DFT results

[PBEsol] Ni2ScSi2 in I4/mmm, #139, lattice fixed to that of LaNi2Si2: mean distance to the nearest neighbour = 2.501 Å, mean distance from the Sc site to its 18 nearest neighbours = 3.183 Å
[PBE] In2NSb in R3m, #160, uniaxial strain ∥ [11-20]: +0.75% (remark: doubtful): mean Fermi velocity = 4.923 10⁵ m/s
[PET-MAD-S 1.6 (machine-learned potential)] CsLaMoO5 in P4/nmm, at 9 GPa: volume = 16 Å³ per atom
[rev-vdW-DF2] MnOF in Pnma, #62, (100) biaxial strain, ε_∥ = -1.5%, ε_⊥ = 0: computed band gap = 0.0 eV
[PBEsol] alpha-Ga2O3 in R-3c, +2% uniaxial strain along [0001]: computed smallest direct gap = 2.865 eV [measured: unstrained Ga2O3 (α (corundum), R-3c): smallest direct gap = 5.3 eV]
[r2SCAN] Pd3Nb2Se8 in Pbam, -1% biaxial strain in the (001) plane: longest distance from Se to its first shell of neighbours = 2.635 Å, strain normal to the (001) plane = 0.221 %
[r2SCAN] HfFeCsF7 in Cmcm, #63: net magnetic moment = 0.4 μB per atom
[rigid-ion Morse (force field)] SrCaTi2O6 in I-42m, +3% shear strain between [100] and [001]: lowest optical phonon at the zone centre (negative if imaginary) = -26.03 cm⁻¹
[PBEsol] OsZnSr2O6 in Fm-3m, #225: volume = 12 Å³ per atom
[PBEsol] IrTi3Si4 in Pm, #6, (001) in-plane biaxial strain of -1%: volume = 14 Å³ per atom
[PBE] RuFe in P4/mmm, #123, uniaxial strain ∥ [100]: +1% (remark: doubtful; without LO-TO splitting): highest zone-center phonon frequency = 148 cm⁻¹
[optB88-vdW] PbSi2N4 in P21/m, #11: formation energy = -0.3 eV per atom
[PBEsol] TiSnPb2O6 in Fm-3m, #225, (001) in-plane biaxial strain of -1.5%: volume = 13 Å³ per atom
[r2SCAN] V3TiO6 in R3, #146, (0001) in-plane biaxial strain of +0.5%: net magnetic moment = 0.2 μB per atom
[EAM (force field)] Mo3W in P2/m, #10 (remark: without LO-TO splitting): highest zone-center phonon frequency = 279 cm⁻¹
[AM05] ZnSiN2 in P3m1, +2.4% biaxial strain in the (0001) plane: energy relative to the unstrained cell = 13.35 meV/atom, mean in-plane stress, positive in tension = 8.821 GPa
[r2SCAN+D3(BJ)] SnBr4 in P21/c (remark: doubtful): hole mass (harmonic mean over directions) = 1.427 m_e
[PET-OMAD-S+D3(BJ) (machine-learned potential)] W3MoS6Te2 in Pm: formation energy = -0.8 eV per atom
[PBEsol] PbSe, two-dimensional (2D) nanosheet: mean in-plane Young's modulus of the sheet = 53.28 N/m
[PBEsol] Pb2ZrNbO6 in P4mm: density = 8.313 g/cm³, mean distance to the nearest neighbour = 2.115 Å, lattice constant a = 5.812 Å, lattice constant c = 4.107 Å, mean distance from the Nb site to its 5 nearest neighbours = 1.998 Å
[PBEsol] Sn5Ge11 in Pmm2, #25, (010) in-plane biaxial strain of +0.75%: density of states within about 0.4 eV of the Fermi level = 0.078 states/eV per atom, energy relative to the unstrained cell = 1.103 meV/atom, mean in-plane stress, positive in tension = 0.864 GPa
[r2SCAN] KLaZrTiO6 in I-4, -1.5% biaxial strain in the (001) plane: strain normal to the (001) plane = 1.156 %
[CHGNet 0.3.0 (machine-learned potential)] WTiO5 in Amm2, #38 (remark: without LO-TO splitting): highest zone-center phonon frequency = 778 cm⁻¹
[PBEsol] face-centered cubic Rh: transverse speed of sound in a polycrystal = 3.720 km/s, elastic Debye temperature = 516.5 K [measured: transverse speed of sound = 3.64 km/s, Debye temperature = 480 K (0 K)]
[r2SCAN] MoW3 in Fm-3m: volume = 16 Å³ per atom
[rVV10] Ge2As2Te5 in P-3m1, #164, (0001) biaxial strain, ε_∥ = +2.4%, ε_⊥ = 0 (remark: doubtful: the gap is so narrow that the bands may be inverted): hole mass (harmonic mean over directions) = 0.191 m_e
[HSE06@PBE] Ca3SiSe in Imma, #74, (001) in-plane biaxial strain of -3%: computed band gap = 0.8 eV
[PBEsol+D3] zinc-blende BeSe in F-43m, #216: Poisson's ratio (Hill average) = 0.232, longitudinal speed of sound in a polycrystal = 5.905 km/s, transverse speed of sound in a polycrystal = 3.488 km/s, elastic Debye temperature = 450.5 K
[r2SCAN] Sc3InN4 in Pm-3m: computed band gap = 0.8 eV
[PBEsol] VTaSe5 in I4mm, #107: net magnetic moment = 0.0 μB per atom
[MACE-MPA-0 (machine-learned potential)] LuSi2 in P6/mmm, +1.5% biaxial strain in the (0001) plane, other dimensions held: energy relative to the unstrained cell = 4.951 meV/atom, mean in-plane stress, positive in tension = 2.830 GPa
[PET-OMat-S (machine-learned potential)] GeSi2N4 in P21/m, #11: volume = 11 Å³ per atom